## the reaction Ru(PhEt)(chd)* + O* → Ru(chd)* + cyclo[C(CH2CH3)(O)CHCHCHCHCH]* on Ru(0001), PhEt: ethylbenzene, chd: 1,3-cyclohexadiene
harmonic transition-state theory on RPBE//rev-vdW-DF2 results
remark: the path may rise further; only an estimate, as no saddle converged
base-10 logarithm of the per-site forward rate constant in s⁻¹ at 200 °C and unit coverages: -8.5
base-10 logarithm of the per-site forward rate constant in s⁻¹ at 300 °C and unit coverages: -4.6
base-10 logarithm of the per-site forward rate constant in s⁻¹ at 400 °C and unit coverages: -1.9
lg(k_rev/s⁻¹) at 300 °C, site-normalised, unit coverages: -11.9

## the reaction C2H5* + O* → CH3CH* + OH* on Mo(110)
harmonic transition-state theory on optB88-vdW//rev-vdW-DF2 results
remark: the same calculation in rev-vdW-DF2 missed its lab check on barriers
base-10 logarithm of the per-site forward rate constant in s⁻¹ at 200 °C and unit coverages: -0.7
base-10 logarithm of the per-site forward rate constant in s⁻¹ at 300 °C and unit coverages: 1.7
base-10 logarithm of the per-site forward rate constant in s⁻¹ at 400 °C and unit coverages: 3.4
lg(k_rev/s⁻¹) at 300 °C, site-normalised, unit coverages: 8.2

## reaction MoF* + H* → Mo* + HF* on Si-terminated hexagonal MoSi2(10-11)
harmonic transition-state theory on RPBE//rev-vdW-DF2 results
remark: the saddle is only one stage's, and another may be higher; DFT didn't follow the whole path
base-10 logarithm of the per-site forward rate constant in s⁻¹ at 200 °C and unit coverages: -7.4
base-10 logarithm of the per-site forward rate constant in s⁻¹ at 300 °C and unit coverages: -3.5
base-10 logarithm of the per-site forward rate constant in s⁻¹ at 400 °C and unit coverages: -0.8
lg(k_rev/s⁻¹) at 300 °C, site-normalised, unit coverages: 12.4

## CH3CO(a) → CH3C(a) + O(a) on the Co(0001) facet
harmonic transition-state theory on rev-vdW-DF2 results
remark: this method missed its lab check on barriers
200 °C forward rate constant, log10(k/s⁻¹): 6.2
300 °C forward rate constant, log10(k/s⁻¹): 7.3
400 °C forward rate constant, log10(k/s⁻¹): 8.1
lg(k_rev/s⁻¹) at 300 °C, site-normalised, unit coverages: 0.4